DFT results

DFT-PBE gives a thin (100)-oriented layer of Ga2O3 (with a thickness of about 12 Å) an electron affinity (EA) of 4.5 eV.
rev-vdW-DF2 predicts that V_Se^{×} in SnGe2SeTe2 [P3m1] (24-atom host supercell) has a mean radial shift ⟨Δr⟩ of the defect's first neighbours (negative if inward) of -0.122 Å and a largest displacement of a host atom of 0.208 Å.
DFT (LDA) gives NbSe2 [P63/mmc] a mean density of states in a window of roughly ±0.2 eV centred on EF of 0.923 states/eV per atom.
DFT-r2SCAN predicts that pyrite-type OsSe2 (remark: doubtful) has a mean density of states in a window of roughly ±0.4 eV centred on EF of 0.057 states/eV per atom.
DFT (LDA) predicts that V_Al^{×} in AlSb [P3m1] (+0.8% biaxial strain in the (0001) plane, 36-atom supercell) (remark: doubtful) has a total spin moment per cell of 0.479 Bohr magnetons and a highest spin magnetic moment among all atomic sites of 0.072 Bohr magnetons.
PBE0@PBE gives a (010)-oriented surface of sinoite (Si2N2O) (t_film = 5.5 Å) a computed bandgap of 4.7 eV.
DFT-PBE predicts that a thin (0001)-oriented layer of Ru3Fe (with a thickness of about 8 Å) (remark: doubtful) has a mean density of states in a window of roughly ±0.2 eV centred on EF of 1.325 states/eV per atom.
DFT (LDA) predicts that zinc blende ZnTe (110) (t_film = 6.6 Å) has an E_surf of 0.5 J/m^2. When it is measured, the surface energy is 0.56 J/m² ((110) face, fracture energy, fracture experiments).